According to DFT-r2SCAN, hexagonal RaSrPt2 (P-6m2) has a formation energy of -0.8 eV per atom. According to optB86b-vdW, tetragonal LuOI (P4/nmm) has a formation energy of -2.8 eV per atom. At the DFT-r2SCAN level, RbLuF4 (Cmcm) shows a formation energy of -3.9 eV per atom. According to DFT-r2SCAN, tetragonal Pd3Be5 (P4/mmm) has a formation energy of -0.4 eV per atom.